Computed values

TaC (tantalum carbide), (110) surface slab, thickness ≈ 8 Å, Nb substituted for the outermost Ta
functional: r2SCAN
work function: 4.00 eV

Sn2Si3C4Ge (Cm, #8), N atom occupying a C lattice site (site 3 of 4), sublattice concentration 1/12
functional: r2SCAN+D3(BJ)-ATM
remark: doubtful: it includes the strain energy of another functional's geometry
substitution energy: 0.23 eV

Zr3HfCN3 (P3m1, #156), P atom occupying a C lattice site, sublattice concentration 1/4
functional: r2SCAN
substitution energy: 1.15 eV

AlIn2Ga3P6 (aluminum indium gallium phosphide) (Cm, #8)
functional: r2SCAN
volume: 22.2 Å³ per atom

monoclinic InSe (C2/m, #12), two-dimensional structure, 2-layer stack
functional: LDA
hole mass (harmonic mean over directions): 3.334 m_e

intermetallic Hf3ScGa2Al2 (C2/m, #12)
functional: MACE-MPA-0 (machine-learned potential)
bulk modulus: 101 GPa

MgBaLi2AsPO8 (P3, #143)
functional: PBEsol+D3
energy of mixing from Li2BaMgP2O8 and Li2BaMgAs2O8 in the P-3 structure: 6.295 meV/atom

orthorhombic InS, (001) face, slab thickness = 7.9 Å
functional: LDA
electron affinity: 4.58 eV